Calculated properties

According to r2SCAN meta-GGA, a trigonal La14Ti12O45(0001) slab (P312, #149) has a surface energy per unit area of 0.83 J/m².
At the r2SCAN meta-GGA level, a rhombohedral HfNbC2(10-14) slab (R-3m, #166) shows a surface energy per unit area of 1.67 J/m².
According to r2SCAN+rVV10, the (21-34) surface of CaMgTe2 (R-3m) has a surface energy per unit area of 0.58 J/m².
According to r2SCAN meta-GGA, a cubic Mg4B6O12Te(321) slab (I-43m, #217) (remark: may be polar) has a surface energy per unit area of 1.17 J/m².
According to r2SCAN meta-GGA, the (10-13) surface of AlHf4N3 (P63/mmc) has a surface energy per unit area of 2.18 J/m².
According to r2SCAN meta-GGA, a monoclinic ScSe2(20-1) slab (C2/m, #12) has a surface energy per unit area of 0.35 J/m².
At the r2SCAN meta-GGA level, a NbCoSn half-Heusler(100) slab (spin polarisation off) shows a surface energy per unit area of 2.44 J/m².
At the r2SCAN meta-GGA level, a tetragonal Ta2ZnAl5(100) slab (P4/mmm, #123) shows a surface energy per unit area of 2.18 J/m².
At the r2SCAN meta-GGA level, an orthorhombic Ta3Nb3V2Ir8Ge8(013) slab (Pmm2, #25) (remark: may be polar) shows a surface energy per unit area of 2.25 J/m².
At the r2SCAN meta-GGA level, a trigonal K3La2O4(01-13) slab (P-3m1, #164) shows a surface energy per unit area of 0.37 J/m².
According to r2SCAN meta-GGA, a monoclinic Cs2TiSnW2O8(AsO4)2(101) slab (Pm, #6) has a surface energy per unit area of 0.42 J/m².
At the r2SCAN+rVV10 level, a cubic Ge4Re3Te3(110) slab (Im-3m, #229) shows a surface energy per unit area of 1.42 J/m².
According to r2SCAN meta-GGA, a rhombohedral La2Pd15Au2(12-32) slab (R-3m, #166) has a surface energy per unit area of 1.44 J/m².
At the r2SCAN meta-GGA level, a tetragonal Na2LiMg2In3(100) slab (P-4m2, #115) shows a surface energy per unit area of 0.42 J/m².
At the r2SCAN meta-GGA level, a rhombohedral MgTe(01-15) slab (R-3m, #166) shows a surface energy per unit area of 0.38 J/m².
According to r2SCAN+rVV10, a hexagonal Cs4Ba3Bi(CO3)4SeF3(10-10) slab (P-6m2, #187) has a surface energy per unit area of 0.43 J/m².
At the r2SCAN+rVV10 level, a tetragonal LiBiSe2(101) slab (I41/amd, #141) shows a surface energy per unit area of 0.38 J/m².
According to r2SCAN meta-GGA, the (311) surface of rock-salt VH (Fm-3m) has a surface energy per unit area of 1.78 J/m².
At the r2SCAN meta-GGA level, a tetragonal Ga2Ge2As(101) slab (I41/amd, #141) shows a surface energy per unit area of 0.81 J/m².
At the r2SCAN+U level, a monoclinic Mn2Ge3O8(111) slab (C2/m, #12) shows a surface energy per unit area of 1.03 J/m².
According to r2SCAN meta-GGA, the (0001) surface of Mg2TiB6 (P6/mmm) has a surface energy per unit area of 1.83 J/m².
According to r2SCAN+rVV10, a famatinite InGa3As4(102) slab has a surface energy per unit area of 0.79 J/m².
According to r2SCAN meta-GGA, a cubic LiAuAl2(331) slab (Fm-3m, #225) (remark: perhaps lowered by a distortion) has a surface energy per unit area of 0.57 J/m².
According to r2SCAN meta-GGA, a hexagonal YBeB(10-12) slab (P-6m2, #187) has a surface energy per unit area of 1.67 J/m².